Calculated properties

AlN, Be$_{Al}$–S$_{N}$ complex, charge +1, spin 1/2, about Cs symmetry, nucleus: N with 3 Al at 1.90 Å, with the most spin by hybrid DFT (HSE06) -> ¹⁴N principal hyperfine coupling constant (smallest in magnitude) -12.6 MHz, nitrogen-14 hyperfine interaction tensor eigenvalue with the middle absolute value -12.6 MHz, A(¹⁴N) principal value (largest in magnitude) 92.1 MHz, core polarisation term of the ¹⁴N isotropic HFCC -34.7 MHz
polar orthorhombic (Pca21) Hf0.5Zr0.5O2 with Be on 3.12% of the cation sites and compensating vacancies on 1.56% of the O sites, (001) film at -2% biaxial strain, one quasi-random Zr16Hf15BeO63 cell, uniform polarization reversal with oxygen crossing the cation planes, through Pbcm by r²SCAN+rVV10 (remark: not checked against measurements) -> polarization reversal barrier 121.9 meV per formula unit, reaction energy of polarization switching, E$_{final}$ − E$_{initial}$, without dopant rearrangement 5.4 meV per formula unit, P$_{s}$ along c (ΔP/2) 65.0 μC/cm2
thermal ALD of Cu on Cu(111) from [Cu(Me-amd)]2, then HI, then H2, doses: 10 Pa for 2 s then 100 Pa for 10 s then 100 Pa for 10 s, with 5 s purges, Me-amd: N,N'-dimethylacetamidinate by a mean-field microkinetic model on r²SCAN+rVV10//rev-vdW-DF2 (worse than guessing on published processes) (remark: this model missed its lab check; the precursor already loosens a ligand as it lands; the model has no sink for the precursor's carbon, so any that stays limits growth; unlimited, CVD-like growth from an endless supply of gas) -> net growth per cycle (GPC) of Cu at 100 °C 2.6 atoms/nm², net growth per cycle (GPC) of Cu at 200 °C 330 atoms/nm², net growth per cycle (GPC) of Cu at 300 °C 40000 atoms/nm²
amorphous indium gallium zinc oxide with an atomic ratio of In:Ga:Zn = 2:1:3, O atom (bonded to 2 In and 2 Zn; 2.54 Å from the defect) at an O vacancy (charge 0; the missing O was bonded to 3 In and 1 Zn; nearest metals In at 1.9 Å, Zn at 2.3 Å, In at 2.4 Å, In at 2.5 Å and Zn at 2.8 Å) by DFT (r2SCAN) (remark: such values missed their lab check; a learned potential made the glass; it may ionize in a larger cell) -> ¹⁷O QCC (C_Q) 2.04 MHz, asymmetry parameter η of the electric field gradient tensor 0.57
the reaction Hf(CH3)2Cp2* → Hf(CH3)Cp2* + CH3* on Si-terminated HfSi(210) (axes b < c < a) by RPBE//rev-vdW-DF2 (remark: the barrier may be too low, as DFT didn't follow the whole path) -> forward barrier E$_{a}$,fwd, referenced to the adsorbed reactant 1.40 eV, transition-state energy relative to the gas-phase reactant 1.44 eV
clean In$_{0.5}$Ga$_{0.5}$As(110) surface, etch step *AsH + HCl(g) → Cl (on 1 In) + *AsH-H (HCl splitting its H-Cl bond; once the site has reacted with 1 HCl), 1.46 nm² supercell by r²SCAN+rVV10 (remark: the alloy is an ordered stand-in; so low a frequency is only rough) -> lower bound on the imaginary frequency of the transition state 98 1/cm
Ti_6 cluster supported on a MoSe$_{2}$ monolayer, lowest-energy structure found, unreacted with the surface by rev-vdW-DF2 (remark: the same calculation in r2SCAN+rVV10 missed its lab check; rests on an intact structure that is metastable against reacting with the surface) -> average adatom–adatom binding energy per atom of the cluster, isolated-adatom reference (positive = attractive) 1.53 eV, adatom detachment energy (one atom, final state an isolated adatom) 2.19 eV, ΔE per atom relative to bulk metal 1.67 eV, binding energy per atom relative to free atoms (positive = bound) 3.71 eV, dissociation energy into adsorbed 4-atom and 2-atom clusters 2.59 eV, dissociation energy into adsorbed 3-atom and 3-atom clusters 0.95 eV
amorphous SiOₓ with x = 1.5 (modelled as Si44O66), reaction Si-Si + HCl → Si-Cl + H-Si of one molecule with one Si-Si bond, at one 2.38 Å bond picked for a low transition state, with the attacked Si bonded to 3 O and 1 Si, and the leaving Si to 2 O and 2 Si at angles of 108°, 108° and 115° to the bond by rev-vdW-DF2 on r²SCAN+rVV10 geometries (remark: barely checked against measurements; the glass is a bond-switching model; other bonds change too; probably about 0.2 eV too low, to judge by coupled cluster on molecules; the highest of 2 saddles) -> TS energy (relative to the isolated molecule and bare glass) 0.91 eV, E$_{a}$ (from the molecule's lowest state next to the bond) 1.26 eV
first intermediate in the aqueous cleavage of the Si-Si bond of Si(NH2)3-SiH3 (a cluster model of silicon-rich nitride) by F⁻, 3 further explicit waters, etchant at 1 mol/L, associative path; at this point: adduct by ωB97M-V/SMD//B3LYP-D4 -> Wiberg bond order between the central Si and the leaving Si 0.85, partial charge on the central Si from IAO population analysis 1.45 e, leaving Si atom charge (IAO) 0.23 e, Si–F Wiberg index for the newly created bond 0.39
bare Mo(110), C atom (bonded to H, 2 C and Ru; one of 3 alike) of intact adsorbed (benzene)(1,3-cyclohexadiene)ruthenium, coverage 0.89 per nm² by PBEsol ΔSCF on r²SCAN+rVV10 geometries (remark: not checked against measurements; partly dissociated, with a bond stretched by over 18%; a charge-transfer final state, so the main line may lie higher) -> core-level C 1s binding-energy shift (relative to C bonded to H, 2 C and Ru in gaseous Ru(C6H6)(chd), a weighted mean over 8 such atoms, after adding the adsorbate-free surface's work function) -0.66 eV
anatase TiO$_{2}$ (I4$_{1}$/amd), point defect Al$_{Ti}$, spin magnetic moments of 2 and 1 μB in charge states +1 and 0, respectively by DD-r²SCAN (remark: the same atoms are lower as another defect; such values missed their lab check) -> E$_{em}$^vert (e⁻ capture, initial q = +1) 1.73 eV
AlCl2I adsorbed on Al-terminated D023-ZrAl3(110) by RPBE//rev-vdW-DF2 (remark: the same calculation in rev-vdW-DF2 missed its lab check on binding energies) -> adsorption free energy in the harmonic approximation at 200 °C and 10 Pa -0.10 eV, adsorption free energy in the harmonic approximation at 300 °C and 10 Pa 0.17 eV, adsorption free energy in the harmonic approximation at 400 °C and 10 Pa 0.43 eV
clean Al(111) surface, C atom (in C5H7CuO2; bonded to 3 H and C; one of 2 alike) of the adsorbed product of the step Cu(acac)2 → Cu(acac)* + acac*, at a coverage of 0.91/nm² by RPBE ΔSCF on r²SCAN+rVV10 geometries (remark: not checked against measurements; the product may have lower forms) -> shift in C 1s core ionisation energy (binding energy plus adsorbate-free surface work function) relative to carbon attached to 4 H in CH$_{4}$ gas -1.44 eV
A-type La$_{2}$O$_{3}$, point defect Sb$_{La}$, charge +1, spin 1/2, about C3v symmetry, nucleus: La with 7 O at 2.38 to 2.78 Å, 5.3 Å from the atom with the most spin, mean of 3 alike by DD-PBE0 on HSE06 geometries (remark: this charge is never the stable one) -> site spin magnetisation (Voronoi-cell integration) 0.000 electrons
amorphous indium gallium zinc oxide with an atomic ratio of In:Ga:Zn = 5:1:6, O atom (bonded to 1 In and 3 Zn; 2.86 Å from the defect) at interstitial H (charge -1; as H on metal; nearest metals Zn at 1.7 Å, In at 1.9 Å, Zn at 2.2 Å, Zn at 3.3 Å and In at 3.5 Å) by DFT (r2SCAN) (remark: not checked against measurements; a learned potential made the glass; usually not the lowest form at this charge; without the cell's charged background, about 0.2 eV higher per unit of positive charge; with the core hole its sign may differ) -> O 1s XPS binding energy shift (initial-state approximation) referenced to the mean of all O sites in the defect-free film 0.01 eV, O 1s binding energy shift without final-state effects, relative to the same atom in the absence of the defect 0.08 eV
zinc-blende CdTe (F-43m), vacancy of Te next to a vacancy of Te, in its lowest form at each charge by DFT (r2SCAN) (remark: not checked against measurements) -> defect relaxation volume for q = 0 -38.3 Å³, minimum dE_f/dε over defect orientations for biaxial tensile strain in the (001) plane, charge state 0 46 meV/%, biaxial strain coefficient of the defect formation energy ((001) plane, tensile positive), highest value over all orientations, charge state 0 97 meV/%, strain derivative of the defect formation energy for uniaxial stress along [110] (tensile strain positive), charge state 0, minimum over defect orientations 14 meV/%, highest slope of formation energy vs. tensile strain among defect orientations, uniaxial stress along [110], charge 0 73 meV/%